DFT results

HfZr₂N₃ (space group Immm), +1% (100) biaxial strain / DFT (PBEsol) / N(E) within ~0.2 eV of EF: 0.323 states/eV per atom / strain energy: 3.950 meV atom⁻¹ / half-trace of the in-plane stress tensor (compression negative): 5.226 GPa
InOCl, sheet, -1.2% biaxial strain in its plane / SevenNet-l3i5 (machine-learned potential) / strain energy: 2.536 meV atom⁻¹ / mean in-plane 2D stress (positive = tensile): -1.394 N/m
cadmoselite (CdSe), +1.5% (0001) biaxial strain / DFT (PBE) / lowest Γ-point phonon frequency excluding acoustic modes (imaginary reported as negative): 35.40 cm⁻¹
beta-Li₃Sb / rVV10 / bulk elastic modulus: 32 GPa
pyrite-type PdSe₂, initially in the pyrite phase / PET-OMat-S (machine-learned potential) (remark: doubtful: it includes the strain energy of another functional's geometry) / ΔEf: -0.26 eV per atom
BaPbHf2O6 (space group Amm2) / DFT (PBEsol) / electron effective mass m*: 0.95 m0
BiTeI, sheet, -0.75% biaxial strain in its plane / PET-OMAD-S (machine-learned potential) (remark: without LO-TO splitting) / highest Γ-point phonon frequency: 152 cm⁻¹
Ba₂ScTaO₆ (space group P4/mmm), with the lattice vectors of Ba₂AlTaO₆ / DFT (PBEsol) (remark: doubtful) / ε(0): 57.6
ordered Zn₀.₂₅Cd₀.₇₅Te (space group P4̄3m), uniaxial strain ε = -2.4% along [110] / HSE03 / computed Eg (direct): 1.626 eV
Pb2Zn2SeSTe2 (space group P3m1) / optB88-vdW+U / electron effective mass m*: 0.32 m0
RuNi₂Cu₂ (space group C2/m), -1.5% (100) biaxial strain / CHGNet 0.3.0 (machine-learned potential) / strain energy: 4.093 meV atom⁻¹ / half-trace of the in-plane stress tensor (compression negative): -3.750 GPa
V2SeS (space group P-6m2) / SCAN (remark: not the ground state) / computed band gap: 0.00 eV
ordered Cs₀.₅K₀.₅GeBr₃ (space group Pm), uniaxial strain ε = -3% along [100] / HSE06@PBE / computed Eg (direct): 3.962 eV
TiPtNi₂Si₄ (space group Pm) / PET-OMat-S (machine-learned potential) / cell volume per atom: 14.3 Å^3/atom
Nb4CN3 (space group R-3m) / PET-OMAD-S (machine-learned potential) / elastic stiffness constant C44: 184.8 GPa
Ru2Ni2CuAl5 (space group P2/m), +1.2% uniaxial strain along [001] / revTPSS / N(E) within ~0.2 eV of EF: 0.333 states/eV per atom